Computed values

Calculations on a surface Si atom (bonded to 3 Co and 3 Si, and to F of the adsorbate; level with the adsorbate-free surface's top heavy atom) beside reacted SF6 (split into F3S (on Co) and 3 × F (on Si)) on bare CoSi2(111) slab whose topmost trilayer is Si–Co–Si (adsorbate coverage of 0.91 per nm²) with r2SCAN+rVV10 (remark: other products may be lower) yield a minimum bond distance r_min(Si–Co) of 2.27 angstrom, a Si-Co bond length (max) of 2.40 angstrom, a silicon–silicon bond length of 2.54 angstrom and a d(Si–F_ads) of 1.62 angstrom.